First-principles data

When La2AlAs3 (P-6m2) is calculated with PBEsol, the density is 5.770 g/cm³, the mean distance to the nearest neighbour is 2.903 Å, the lattice constant a is 4.080 Å, the lattice constant c is 10.57 Å and the mean distance from the La site to its 6 nearest neighbours is 3.025 Å. We ran PBE+D3(BJ) on SnZnO2 (P4mm) and found that its calculated smallest direct gap is 1.836 eV.